Simulation summary

At the SevenNet-0 (machine-learned potential) level, Fe2CoNi (P4/mmm) shows a softest optical mode frequency at q = 0 (negative if unstable) of 126.8 1/cm. According to WC, HgCuO (P21/m) (using the InCuO cell parameters) has a computed band gap of 0.00 eV. At the TPSS level, Al3B4N6As (R3m) ((0001)-plane biaxial strain: -0.8%) shows a near-Fermi-level density of states (DOS, window half-width ≈ 0.4 eV) of 0.063 states/eV per atom, a strain energy per atom of 1.963 meV per atom and a direction-averaged in-plane stress σip (positive for tension) of -3.969 GPa. At the DFT-r2SCAN level, manganese dichloride (P4/nbm) shows a computed band gap of 3.02 eV.